Task: estimate the PBEsol ΔSCF on r2SCAN+rVV10 geometries result for a surface Co atom (bonded to 9 Co, and to F of the adsorbate; level with the adsorbate-free surface's top heavy atom; one of 7 alike) beside the adsorbed product of the step WF6 → WF5* + F* on pristine cobalt (0001) substrate (coverage = 1.19/nm2) (remark: its lab check passed, but had no case like this; the product may have lower forms; about the mean of a spin-split line).
Answer: cobalt 2p3/2 core-electron binding energy shift (ΔCEBE) from the same level in the substrate -0.20 eV